Calculations on the reaction Ir(C2H4)2(Cp)* → Ir(C2H4)2* + (Cp)* on Ir(211) with RPBE//rev-vdW-DF2 (remark: the saddle has no imaginary mode on a rigid slab; it probably has a faster way to split) yield an ETS − E(gas-phase reactant) of -2.33 eV.
Calculations on the reaction Rh(MeCp)(chd)* → Rh(cyclo[CH2CHCHCHCHCH])(MeCp)* + H* on Rh(111) precovered with 1.3 (MeCp) per nm² (1.57 nm² cell, chd: 1,3-cyclohexadiene) with optB88-vdW//rev-vdW-DF2 (remark: the same calculation in rev-vdW-DF2 missed its lab check on clean surfaces' barriers; any barrier to entering the layer is left out) yield an ETS − E(gas-phase reactant) of -0.44 eV.
Calculations on the reaction Cu(hfac)(cod)* → Cu(cyclo[CH2CH2CHCHCH2CHCHCH])(hfac)* + H* on Al-terminated θ-CuAl2(001) precovered with 3.8 CH3 per nm² (1.83 nm² cell, cod: 1,5-cyclooctadiene, hfac: hexafluoroacetylacetonate) with r2SCAN+rVV10//rev-vdW-DF2 (remark: the same calculation in rev-vdW-DF2 missed its lab check on clean surfaces' barriers; the surface itself rearranges; the search may have missed a lower arrangement of the layer) yield an ETS − E(gas-phase reactant) of -1.65 eV.
With optB88-vdW//rev-vdW-DF2, we obtain for the reaction N2H4* → 2 NH2* on Ru(0001) precovered with 1.3 dmpd per nm² (1.59 nm² cell, dmpd: 2,4-dimethylpentadienyl) (remark: the same calculation in rev-vdW-DF2 missed its lab check on clean surfaces' barriers; any barrier to entering the layer is left out) an ETS − E(gas-phase reactant) of -1.14 eV.
With r2SCAN+rVV10//rev-vdW-DF2, we obtain for the TiSi2(111) surface reaction TiBr4* → TiBr3* + Br* (C54 structure, Si-terminated slab, 17.6 at./nm² of preadsorbed H) (supercell area of 1.36 nm²) (remark: the same calculation in rev-vdW-DF2 missed its lab check on clean surfaces' barriers; the layer has a lower arrangement that the search missed; the surface itself rearranges; the search may have missed a lower arrangement of the layer; may include a further rebuilding of the surface) an ETS − E(gas-phase reactant) of 0.20 eV.
With RPBE//rev-vdW-DF2, we obtain for SiH3N(CH3)2* dissociation to SiH2N(CH3)2* + H* on the (111) face of Si-terminated CoSi2 carrying 3.4 acetylacetonate per nm² (1.49 nm² cell, acac: acetylacetonate) (remark: the layer has a lower arrangement that the search missed; the surface itself rearranges; counts from the reactant's rearranged layer; the top may be too high, as its layer is in a higher form than the reactant's) an ETS − E(gas-phase reactant) of 3.13 eV.
With RPBE//rev-vdW-DF2, we obtain for the reaction Ni(dmap)2* → Ni(dmap)* + dmap* on Al/Ni-terminated NiAl(110) precovered with 1.8 dmap per nm² (1.64 nm² cell, dmap: 1-dimethylamino-2-propoxide) (remark: the layer rearranges into a higher form than its reference, and a lower one may exist; the search may have missed a lower arrangement of the layer; any barrier to entering the layer is left out; DFT didn't follow the whole path) an ETS − E(gas-phase reactant) of 2.40 eV.
Calculations on the decomposition of adsorbed SiH3Cl to adsorbed SiH3 and adsorbed Cl on silicon-terminated tetragonal MoSi2(112) with 8.1 preadsorbed chlorine atoms per square nanometer (supercell area of 1.24 nm²) with RPBE//rev-vdW-DF2 (remark: the layer has a lower arrangement that the search missed; the surface itself rearranges; may include a further rebuilding of the surface) yield an ETS − E(gas-phase reactant) of 3.49 eV and a ΔEa,app (covered − clean), with gas-phase reference states of 2.83 eV.
With r2SCAN+rVV10//rev-vdW-DF2, we obtain for the reaction AlH3(N(CH3)3)* → AlH2(N(CH3)3)* + H* on Al-terminated Al3Ta(110) precovered with 7.2 CH3 per nm² (1.4 nm² cell) (remark: the same calculation in rev-vdW-DF2 missed its lab check on clean surfaces' barriers; the layer has a lower arrangement that the search missed; any barrier to entering the layer is left out; only an estimate, as no saddle converged) an ETS − E(gas-phase reactant) of -1.36 eV.
With optB88-vdW//rev-vdW-DF2, we obtain for Si2Cl6* → 2 SiCl3* over Mo-covered, Si-terminated Mo3Si(110) at an Mo density of 17.7 nm⁻² (supercell area of 1.35 nm²) (remark: the same calculation in rev-vdW-DF2 missed its lab check on clean surfaces' barriers; only an estimate, as no saddle converged; a reactant or product has no intact minimum) an ETS − E(gas-phase reactant) of -1.54 eV.
Calculations on the elementary step CH3OH* → CH3O* + H* on (CH3)3CN-covered Mo(110) with 2.9 preadsorbed (CH3)3CN per nm² (supercell area of 1.75 nm²) with r2SCAN+rVV10//rev-vdW-DF2 (remark: the same calculation in rev-vdW-DF2 missed its lab check on clean surfaces' barriers; any barrier to entering the layer is left out) yield an ETS − E(gas-phase reactant) of -0.33 eV.
With rev-vdW-DF2, we obtain for the reaction Si2Cl6* → 2 SiCl3* on Si-terminated NiSi2(111) precovered with 5.2 CH2CHCH2 per nm² (1.15 nm² cell) (remark: this method missed its lab check on clean surfaces' barriers; the layer has a lower arrangement that the search missed; the barrier may be too high, as the path starts above the reactants' lowest state; the surface itself rearranges; the layer rearranges into a higher form than its reference, and a lower one may exist; the search may have missed a lower arrangement of the layer; the barrier may be too low, as DFT didn't follow the whole path) an ETS − E(gas-phase reactant) of 5.81 eV.
Calculations on the reaction AlH3(N(CH3)3)* → AlH2(N(CH3)3)* + H* on Al-terminated Al3Ti(110) precovered with 7.1 Br per nm² (supercell area of 1.4 nm²) with r2SCAN+rVV10//rev-vdW-DF2 (remark: the same calculation in rev-vdW-DF2 missed its lab check on clean surfaces' barriers; the layer has a lower arrangement that the search missed; the surface itself rearranges; the layer rearranges into a higher form than its reference, and a lower one may exist; the search may have missed a lower arrangement of the layer; may include a further rebuilding of the surface) yield an ETS − E(gas-phase reactant) of -1.13 eV.
With rev-vdW-DF2, we obtain for the reaction Ni(dmap)2* → Ni(CH3N(CH3)CH2C(CH3)O)(dmap)* + H* on Ni/Si-terminated NiSi(111) precovered with 3.9 CH3 per nm² (1.54 nm² cell, dmap: 1-dimethylamino-2-propoxide) (remark: this method missed its lab check on clean surfaces' barriers; the barrier may be far too high, as the path may not begin at the reactant's lowest pose; the layer rearranges into a higher form than its reference, and a lower one may exist) an ETS − E(gas-phase reactant) of 0.67 eV.
Calculations on Si2Cl6* → 2 SiCl3* over F-covered, Si-terminated TaSi2(10-12) at an F density of 15.7 nm⁻² (supercell area of 1.53 nm²) with optB88-vdW//rev-vdW-DF2 (remark: the same calculation in rev-vdW-DF2 missed its lab check on clean surfaces' barriers; the layer has a lower arrangement that the search missed; the barrier may be far too high, as the path may not begin at the reactant's lowest pose; the surface itself rearranges; counts from the reactant's rearranged layer; the top may be too high, as its layer is in a higher form than the reactant's; the search may have missed a lower arrangement of the layer; may include a further rebuilding of the surface; further bonds break past the saddle) yield an ETS − E(gas-phase reactant) of 3.45 eV and a ΔEa,app (covered − clean), with gas-phase reference states of 3.46 eV.